Simulation summary

| formula | system | method | remark | transition level above valence band (-1/-2) [eV] |
|---|---|---|---|---|
| fluorite calcium difluoride | oxygen–vacancy complex (O_F–V_Ca) | PBE0 | the host may rearrange around O_F–v_Ca(-1); O_F–v_Ca can rearrange into a lower defect | 4.12 |